Calculated properties

At the LDA level, bismuth incorporated on the manganese sublattice in SnCo2Mn in No. 225 (1-in-8 replacement) shows a density of states within about 0.4 eV of the Fermi level of 0.485 states/eV per atom, a spin polarisation near the Fermi level of 23.98 %, a net spin moment of the cell of 38.3 μB and a largest spin moment on one atom of 3.517 μB.
According to HISS, antimony incorporated on the tin sublattice in ZrSnCl6 in No. 148 (1-in-4 replacement) has a net spin moment of the cell of 1 μB and a largest spin moment on one atom of 0.474 μB.
At the HSE06 level, AlIn2As3 in No. 164 (remark: doubtful: it includes the strain energy of another functional's geometry) shows a formation energy of -0.14 eV per atom.
According to HSE06, a slab cut parallel to the (101) plane of In2Pt (thickness ~11 Å, Al replacing the outermost In atoms) (remark: doubtful) has a density of states within about 0.2 eV of the Fermi level of 0.413 states/eV per atom.
According to HSE06, In3MnBa in No. 221 (remark: doubtful) has a bulk modulus of 9 GPa.
At the PBEsol level, Fe5Co4Pd in P4/m shows a volume of 11.5 Å³ per atom.
According to PBEsol, silicon incorporated on the carbon sublattice in Sc4C2SSe in No. 187 (1-in-8 replacement) has a density of states within about 0.4 eV of the Fermi level of 0.167 states/eV per atom.
At the r2SCAN level, Bi2AgF8 in No. 12 shows a volume of 13.4 Å³ per atom.
At the optPBE-vdW level, the (010) surface of In3PSb2 in Cm (20.1 Å film) (remark: doubtful: it includes the strain energy of another functional's geometry) shows a surface energy of 0.50 J/m².
At the HSEsol level, an atomically thin sheet of NbTeSeI2 in No. 12 (2L) shows an ionization potential of 5.38 eV.
According to SevenNet-0 (machine-learned potential), a (001) slab of rock-salt NpSb (15.3 Å thick layer) has a surface energy of 0.65 J/m².
According to PBEsol, the (001) surface of Au8AgIn2 in Immm (17.7 Å film) has a work function of 4.68 eV.
At the PBEsol level, a (001) slab of VZrGe in No. 139 (14.4 Å thick layer) shows a surface energy of 1.92 J/m².
At the MS0 level, 1T-TiS2 in No. 164 shows a theoretical widest gap near the Fermi level of 0.367 eV and a theoretical gap between filled and empty levels of 0.367 eV. When TiS2 (P-3m1) is measured, the band gap is 0.3 eV (CdI2 type, single crystal).
At the LDA level, a (111) slab of L12 Mn3Sb (6.5 Å thick layer) shows a density of states within about 0.2 eV of the Fermi level of 1.438 states/eV per atom, a spin polarisation near the Fermi level of -33.20 % and a largest spin moment on one atom of 3.203 μB.
At the PET-OMAD-S (machine-learned potential) level, ZnSrSi in No. 194 shows a formation energy of -0.46 eV per atom.
According to GW (G0W0 from r2SCAN), a (10-10) slab of MgCsBr3 in No. 194 (6.5 Å thick layer) (remark: doubtful) has a theoretical band gap of 7.37 eV.
According to LDA, iridium incorporated on the rhodium sublattice in Rh2Yb in No. 227 (1-in-16 replacement) (remark: 4f moments left out) has a density of states within about 0.4 eV of the Fermi level of 1.069 states/eV per atom and a largest spin moment on one atom of 0.000 μB.
At the PBEsol level, Al9CuAgTi in No. 99 shows a density of states within about 0.4 eV of the Fermi level of 0.426 states/eV per atom.
According to r2SCAN, a neutral vacancy on the yttrium sublattice in Al3CuY3Ge2 in No. 157 (simulation box of 27 atoms) has a density of states within about 0.4 eV of the Fermi level of 0.392 states/eV per atom.
According to PBEsol, germanium incorporated on the tin sublattice (10-fold site) in Sn2In6Au7 in No. 146 (1-in-4 replacement) has a substitution energy of 0.15 eV.
According to r2SCAN, cobalt incorporated on the nickel sublattice (site 3 of 3) in Ni7W in No. 187 (1-in-21 replacement) has a lattice constant a of 5.014 Å, a lattice constant c of 4.052 Å, a mean distance from the doped site to its 12 nearest neighbours of 2.492 Å and a change in volume per atom of -0.144 %.
At the HSE03 level, a (110) slab of SnAu3Mg2Sr3 in No. 38 (8.2 Å thick layer) shows a work function of 2.90 eV.
According to r2SCAN+rVV10, an atomically thin sheet of SrGe2P2 in No. 166 (2L) has an ionization potential of 4.08 eV.